Computed values

When the recoil ejection of OH from the surface of 4H-SiC(0001), with one OH on each top Si atom (kick along the outward normal to the group OH as a whole, which has 1 O-Si bond to the surface and whose O lies 0.41 Å below the highest atom, 0.98 nm² cell at 0 K, one trajectory after a recoil of 6.957 eV) is calculated with r2SCAN molecular dynamics, the greatest force pulling the OH back is 4.24 eV/Å, the rise of the OH at the greatest force is 0.44 Å, the angle of its flight from the normal (as the OH comes clear) is 12 degrees, the kinetic energy of its lateral motion (as the OH comes clear) is 0.04 eV, the kinetic energy of its rotation and vibration (as the OH comes clear) is 0.01 eV and the kinetic energy of the slab (as the OH comes clear) is 0.29 eV.
We ran r2SCAN molecular dynamics on the recoil ejection of OH from the surface of Si0.5Ge0.5(100), with OH on each dimer's Si and H on its Ge, on alternate sides of the row (T = 0 K, supercell area 1.22 nm², one trajectory following a 5.792 eV outward normal recoil of the whole OH species, with its O atom 0.57 Å deeper than the topmost atom and 1 O–Si bond to the surface) and found that its greatest force pulling the OH back is 3.88 eV/Å, its rise of the OH at the greatest force is 0.44 Å, its angle of its flight from the normal (as the OH comes clear) is 24 degrees, its kinetic energy of its lateral motion (as the OH comes clear) is 0.09 eV, its kinetic energy of its rotation and vibration (as the OH comes clear) is 0.01 eV and its kinetic energy of the slab (as the OH comes clear) is 0.39 eV.